DFT results

crystal; space group; system; method; remark; result
Sr2Pb2O3S; Fmm2; neutral S vacancy, 32-atom cell, from the pure elements; LDA; doubtful: it includes the strain energy of another functional's geometry; E_form 3.33 eV
Al4P2AsSb; Cm; (010) surface, 8.1 Å film; PBE; -; valence band maximum below the vacuum level 5.35 eV
TiAu4; I4/m; (001) surface, 7.9 Å film; r2SCAN; -; vacuum work function 4.53 eV
Janus PtSSe; P3m1; sheet, 3 layers; PBE+D3(BJ); doubtful; vacuum work function 4.36 eV